Formula  Space group  System  Theory  Result
cinnabar-type HgSe  P3_221  H_i defect  the study of a defect (r²SCAN, against HSE06's band edges)  defect's formation energy in mid-gap, under the growth that favours it 1.21 eV
ScVO3  Pnma  (120) surface  r2SCAN  surface energy 1.62 J/m2
ordered IrTe0.5S1.5  Pnma  V_Te⁰ defect  r²SCAN+rVV10  change of the net moment by a vacancy 0.00 μB
CdSnI4  P-3m1  -  G0W0 from r²SCAN (with r²SCAN's spin-orbit coupling added)  calculated least direct gap by G0W0 with spin-orbit coupling 2.92 eV; calculated excess of the least direct gap over the band gap by G0W0 with spin-orbit coupling 0.19 eV
TaGeAs  P4/nmm  -  LDA  density 11.19 g/cm³; energy above competing phases -9 meV/atom; states at Fermi level 0.28 per eV per atom
Sc4Ge3  I-43d  (211) face  r2SCAN  surface energy 1.50 J/m2
ordered CdI1.5Br0.5  Cmc2_1  -  HSE06  calculated band gap 3.90 eV
Sr6Gd12Al12O41  Cm  -  HSE06  calculated band gap 1.26 eV